## Mo3Mn8Ru (P3m1)
r2SCAN results
calculated band gap: 0.00 eV

## Ba2BiO6Ru (Fm-3m)
HSE06 results
calculated band gap: 1.49 eV

## InScSeTe (R3m)
r2SCAN+rVV10 results
calculated band gap: 0.06 eV

## indium(II) iodide (InI2) (Pnna)
HSE06 results
calculated band gap: 2.21 eV

## Sr3Mn2CmO8 (Amm2)
HSE06 results
calculated band gap: 0.00 eV

## Cu2Mg4Y (P42/mnm)
r2SCAN results
calculated band gap: 0.00 eV

## GeLi4PbSr2 (Pmm2)
r2SCAN results
calculated band gap: 0.00 eV

## Cs3La2PuS6 (C2/m)
HSE06 results
calculated band gap: 2.47 eV